Simulation summary

With DFT-r2SCAN, we obtain for Al2InAs3 [Imm2, no. 44] an atomic volume of 24.5 Å^3/atom.